DFT results

crystal & symmetry & system & method & electronic density of states near the Fermi level (within about 0.4 eV) [states/eV per atom] \\
\hline
Al3Pd2Y & P6/mmm, hexagonal & V_Y^{×}, 54-atom supercell & HSE06 & 0.363 \\